Calculated properties

| Crystal | Symmetry | System | Functional | Product ρλ of resistivity and mean free path (constant mean free path, along a) [×10⁻¹⁶ Ω m²] | Product ρλ of resistivity and mean free path (constant mean free path, along c) [×10⁻¹⁶ Ω m²] | Product ρλ of resistivity and mean free path (constant mean free path, from the conductivity's mean over directions) [×10⁻¹⁶ Ω m²] |
|---|---|---|---|---|---|---|
| theta-Al2Cu | I4/mcm | r2SCAN structure | DFT-r2SCAN | 8.42 | 6.86 | 7.82 |